beta-SiC, calcium-on-carbon substitution (Ca_C), charge state +3, 1 unpaired electron, off-center Ca, free-carrier scattering neglected
functional: PBEsol (partly with r²SCAN force constants) + T-matrix and Boltzmann transport
remark: the same calculation in r2SCAN missed its lab check on dopants that give free carriers; the defect's scattering is probably a little low; leaves out scattering by the defect's spin or reorientation; may not be converged in the phonon mesh; from a small supercell, whose images affect the defect strongly
defect concentration at which κ_latt(300 K) is 10% below its defect-free value: 2e+18 per cm³
defect concentration at which κ_latt(300 K) is 50% below its defect-free value: 3.3e+19 per cm³